Simulation summary

Compound  System  Theory  Remark  Result
CH3NHCH2 adsorbed on Co/Si-terminated CoSi2(110)  -  rev-vdW-DF2  -  d_min(C–Si), adsorbate C to surface Si 1.94 angstrom; d_min(N–Si), adsorbate N to surface Si 1.99 angstrom; d(C–H) in the adsorbate 1.10 angstrom; d(C–N) in the adsorbate 1.49 angstrom; d(N–H) in the adsorbate 1.04 angstrom
atomic C adsorbed on Si-terminated NbSi2(10-12) precovered with 11.7 O per nm²  1.53 nm² cell  rev-vdW-DF2  the surface itself rearranges; the layer has a lower arrangement that the search missed; may include a further rebuilding of the surface  d_min(C–Si), adsorbate C to surface Si 1.80 angstrom; d_min(C–Nb), adsorbate C to surface Nb 2.09 angstrom
CH3CCH on Si/Ti-terminated Ti5Si3(0001)  -  rev-vdW-DF2  the program warned about an electronic state  d_min(C–Si), adsorbate C to surface Si 1.95 angstrom; d_min(C–Ti), adsorbate C to surface Ti 2.09 angstrom; longest carbon-hydrogen bond length in the adsorbate 1.13 angstrom; longest C–C bond in the adsorbed species 1.52 angstrom
CF/Si(100)-(2×1) with OH and H on opposite ends of each dimer and every OH on the same side of the row  coverage 0.85 per nm², intact  r2SCAN+rVV10  the surface is metastable, as it has a lower form; at best metastable, as a reacted form is lower in r2SCAN+rVV10  d_min(C_ads-Si_surf) 1.99 angstrom; smallest H-acceptor separation among surface-donated O-H···F hydrogen bonds 2.16 angstrom; largest C-F bond length change, adsorbed minus free molecule 0.075 angstrom